Computed values

compound  symmetry  system  functional  remark  result
α-quartz SiO2  P3221  interstitial Cu, net spin 1 μB at charge 0 and 0 μB at charge -1, in a metastable form at charge 0  DD-r²SCAN  one charge is never the lowest (negative U); such values missed their lab check  vertical luminescence energy for conduction-band electron capture, initial defect charge 0 3.62 eV; vertical optical ionization energy, electron to the conduction band, initial charge state -1 6.14 eV; vertical transition energy for radiative hole capture, initial charge state -1 4.44 eV; vertical optical ionization energy, hole to the valence band, initial charge state 0 6.96 eV
bare α-Al2O3(0001)  -  ordered monolayer of the carboxylic acid C12H24O3 (R-COOH → RCOO* + H*, R = 11-hydroxyundecyl, H* on a surface anion), 2.56 molecules per nm², 1 per cell  BEEF-vdW on rev-vdW-DF2 geometries  not checked against measurements  SAM formation energy per molecule vs the unfunctionalized surface and gas-phase precursor (negative if exothermic) -2.91 eV
initially bare Si(100), with buckled dimers (p(2×2)), after adsorbing 3.4 H per nm²  -  1.18 nm² cell  r²SCAN+rVV10  -  mean Bader charge before modification of surface Si bonded to 1 H of the added atoms -0.01 e; mean Bader charge of surface Si bonded to 1 added H, after modification 0.70 e; ⟨d(Si–Si)⟩ of the intact back bonds before modification for surface Si bonded to 1 of the added H atoms 2.352 Å; mean bond distance from surface Si carrying 1 added H to its back-bonded Si neighbors, intact bonds, after modification 2.374 Å
reduced-density amorphous InGaZnO4 (ρ = 4.75 g cm⁻³)  -  In atom (bonded to 4 O; 3.90 Å from the defect) at interstitial H (charge -1; as H on metal; nearest metals Ga at 1.6 Å, Zn at 2.1 Å, Ga at 3.2 Å, Zn at 3.4 Å and In at 3.7 Å)  HSE06 on r²SCAN geometries  such values missed their lab check, which had only other elements; a learned potential made the glass; usually not the lowest form at this charge  ¹¹⁵In nuclear quadrupole coupling constant (C_Q) 195 MHz
the aqueous cleavage of the Si-O bond of SiF3-OSiH3 (a cluster model of SiO2) by HF2⁻  -  3 further explicit waters, etchant at 1 mol/L, associative path  ωB97M-V/C-PCM//B3LYP-D4  this method missed its lab check; rough, as its top isn't a saddle  overall free-energy barrier ΔG‡ (25 °C, largest climb from the reactants or any earlier minimum) 28.1 kJ/mol; log10 of the pseudo-first-order Eyring rate constant per bond in s⁻¹ at 25 °C and 1 mol/L etchant 7.9
bare Cu(111) surface  -  bis(cyclopentadienyl)ruthenium adsorbed on a full inhibitor layer of aniline (bound by aniline → C6H6N* + ½ H2; 5.4 per nm²), less one molecule per cell,, 1.48 nm² supercell, gas pressure 10 Pa  transition-state theory on optB88-vdW//r²SCAN+rVV10  not checked against measurements; with estimated vibrations  base-10 logarithm of the equilibrium fractional coverage of the intact adsorbate at 250 °C, without reactions -6.1
bare TiSi2 (001) substrate (C54 phase)  -  W atom (in F4W; bonded to 4 F, and to 2 Si of the surface) of reacted WF6 (split into F4W (on Si and Ti), F (on Si and Ti) and F (on Ti)), surface coverage 0.64 nm⁻²  RPBE ΔSCF on r²SCAN+rVV10 geometries  not checked against measurements; the thin slab distorts; the surface is metastable, as it has a lower form; other products may be lower; less sure for a transition metal in a compound  shift in W 4f7/2 core ionisation energy (binding energy plus adsorbate-free surface work function) relative to tungsten attached to 6 F in WF6 gas -8.72 eV
monoclinic HfO2  -  interstitial nitrogen adjacent to interstitial hydrogen, charge +1, spin 1/2, about C1 symmetry, nucleus: H with 1 N at 1.05 Å and 1 Hf at 2.48 Å, part of the defect, 1.05 Å from the atom with the most spin  HSE06  this charge is never the stable one  ¹H A-tensor principal component of least magnitude 3.12 MHz; intermediate-magnitude principal value of the ¹H hyperfine tensor -53.9 MHz; ¹H principal hyperfine coupling constant (largest in magnitude) -85.5 MHz
the aqueous cleavage of the Ga-O bond of Ga(OH)2(H2O)-OGa(OH)2(H2O) (a cluster model of Ga2O3) by Cl⁻  -  3 further explicit waters, etchant at 1 mol/L, a path on which the metal first binds the new group  ωB97M-V/C-PCM//B3LYP-D4  this method missed its lab check; the change with temperature is unreliable; the metal has fewer neighbors than in many solids, so may react far more easily than its film; the metal may hold too few waters; ωB97M-V's barriers on metals are below measured ones; forms with a further bridge, which can be much lower, were left out  log10 of the pseudo-first-order Eyring rate constant per bond in s⁻¹ at 80 °C and 1 mol/L etchant 9.9
AgAuZn2  Fm-3m  -  PBEsol + Boltzmann transport  the same calculation in r2SCAN missed its lab check  electron mean free path at 295 K, ρλ/ρph 13.2 nm; λe (current-weighted, T = 295 K) 14.2 nm
BuPO3H2 adsorbed on bare Ru(0001)  -  non-dissociative adsorption, θ = 0.63 nm⁻²  rev-vdW-DF2  -  shortest bond length between an O atom of the adsorbate and an Ru atom of the surface 2.14 Å
pristine Mo(110)  -  ordered monolayer of the carboxylic acid C12H24O3 (R-COOH → RCOO* + ½ H2, R = 11-hydroxyundecyl), 1-molecule cell, 3.58 molecules/nm²  r²SCAN+rVV10 on rev-vdW-DF2 geometries  not checked against measurements; a carboxylate has bent over, and binds through its carbon too  SAM formation energy per molecule vs the unfunctionalized surface and gas-phase precursor (negative if exothermic) -3.52 eV
HfZrO4  Pc  interstitial N, polar orthorhombic phase, Hf and Zr in alternate (001) planes, charge +2, spin 1/2, about C1 symmetry, nucleus: Zr with 6 O at 2.06 to 2.25 Å and 1 N at 2.16 Å, 2.16 Å from the atom with the most spin  HSE06  the isotropic part is numerically unsure by about 3 MHz; the isotropic part lacks core polarization  a_iso(⁹¹Zr) 5.66 MHz
H-terminated 4H-SiC(0001) (one H per surface Si atom)  -  etch step (*C)3SiH + HCl(g) → (*C)3SiCl + H2(g) (HCl replacing H), in-plane cell area of 0.98 nm²  HSE06-D3(BJ)//r²SCAN+rVV10  not checked against measurements; on the hexagonally stacked one of this polytype's two terraces  adsorption energy E_ads before reaction (negative = exothermic) -0.17 eV; reaction energy from separated reactants to separated products -0.96 eV; final-state energy relative to the separated reactants (products still adsorbed) -1.01 eV; desorption energy of the gas-phase product 0.05 eV
bare monoclinic WO3(001)  -  etch step COF2(g) → COF (on 1 O) + F (on 1 W) (COF2 breaking its C-F bond), 1.08 nm² cell  r²SCAN+rVV10  not checked against measurements  E_ads before reaction (negative = bound) -0.81 eV; reaction energy from the separated reactants to the product -0.13 eV
I in place of one Pt atom in the top plane of the Pt(111) surface  -  I relaxes off the site  BEEF-vdW on rescaled rev-vdW-DF2 geometries  the same calculation in rev-vdW-DF2 missed its lab check on pure metals  I_Pt defect formation energy with chemical potentials fixed by gas-phase HI minus ½ H2 for I and the elemental solid for Pt -0.85 eV; seg. energy (ref. like site at depth 4.6 Å, negative favors this site) -2.88 eV
Hf0.5Zr0.5O2:La (Pca2₁, 12.5% cation-site substitution, 3.12% of O sites vacant for charge balance)  -  (001) film, εxx = εyy = +2%, single SQS cell (Hf14Zr14La4O62)  PBEsol  not checked against measurements; the polar phase is strongly distorted  mean strain-clamped static permittivity, electronic plus ionic 30.8; through-thickness static dielectric constant at fixed strain 35.4; ⟨ε∞⟩ 5.19; ε11^S (static, a = long axis) 24.4; low-frequency dielectric constant along [010], clamped cell 32.5; static dielectric constant along the polar c axis at fixed strain 35.4
wurtzite BeO  -  beryllium-site antimony, net charge +1 e  HSE06  -  d_Sb–O (3 nearest O) 1.99 Å; radial force constant kr between Sb and each of its 3 nearest O neighbours 16.9 eV/Å²; Sb–O distance (4th nearest O atom) 2.16 Å; spring constant along the line from antimony to the 4th closest oxygen atom 5.5 eV/Å²
elementary step C2H4_ad → 2 CH2_ad on Si-terminated Mo5Si3(110)  -  -  optB88-vdW//rev-vdW-DF2  the same calculation in rev-vdW-DF2 missed its lab check  forward barrier Ea,fwd, referenced to the adsorbed reactant 1.45 eV; ETS − E(gas-phase reactant) 0.03 eV
gaseous ZrCl3(OtBu)  -  name: (tert-butoxo)trichlorozirconium  ωB97M-V without VV10//ωB97X-D3(BJ)  not checked against measurements  static electronic polarizability (αxx + αyy + αzz)/3 20.4 Å3
gaseous MoF2(NH2)  -  name: amidodifluoromolybdenum  ωB97M-V//ωB97X-D3(BJ)  a ground state's spin is unsure  ΔE_relax (anion, neutral geometry → anion geometry) -0.05 eV
A-type La2O3  -  lanthanum-site aluminum, charge 0, atom: O with 1 Al at 1.79 Å and 3 La at 2.54 to 2.65 Å, 1.8 Å from the defect  r²SCAN  -  ground-state partial charge on oxygen from Bader analysis -1.53 e; change in O Bader charge relative to the perfect crystal -0.17 e
m-ZrO2  -  zirconium-site lanthanum, charge 0, spin 1/2, about C1 symmetry, nucleus: Zr with 7 O at 2.03 to 2.33 Å, 3.93 Å from the atom with the most spin  HSE06  a lower, rearranged state exists; the isotropic part lacks core polarization  anisotropic component (A∥ − A_iso)/2 of the ⁹¹Zr hyperfine tensor -3.74 MHz
amorphous In-Ga-Zn-O (In:Ga:Zn = 1:1:4)  -  Zn atom (bonded to 4 O; 2.69 Å from the defect) at interstitial H (charge +1; as a hydroxyl; nearest metals Zn at 2.4 Å, Zn at 2.4 Å, Zn at 2.5 Å, Zn at 2.7 Å and Zn at 2.8 Å)  LAK on r²SCAN geometries  such values missed their lab check; a learned potential made the glass  ⁶⁷Zn quadrupolar coupling constant C_Q 15.4 MHz
SiO2 on the polar faces of 4H-SiC (model 4)  -  C atom (bonded to 2 H at 1.08 to 1.09 Å and 2 C at 1.60 Å; bonded to the added H; 0.6 Å into the 4H-SiC from the interface at the Si face (0001) of 4H-SiC) at a regular C-C bond with added H (charge -1; 0.5 Å into the 4H-SiC from the interface at the Si face (0001) of 4H-SiC) in a stack  HSE06 ΔSCF  atoms' shifts narrowly missed their lab check; one small model of the interface; the named bond stays whole, and another breaks  C 1s binding energy shift with respect to the average in the interior of defect-free 4H-SiC 0.91 eV
amorphous In-Ga-Zn-O (In:Ga:Zn = 3:1:1)  -  In atom (bonded to 6 O at 2.08 to 2.30 Å), quenched structure 3, no defects  LAK on r²SCAN geometries  such values missed their lab check, which had only other elements; a learned potential made the glass  ¹¹⁵In nuclear quadrupole coupling constant (C_Q) -187 MHz
single Cu adatom on one layer of pseudomorphic Pd on W(110)  -  -  RPBE  the same calculation in r2SCAN+rVV10 missed its lab check on metal adatoms; the added element's arrangement is assumed  energy change on adsorbing an isolated atom on the surface (negative if bound) -2.308 eV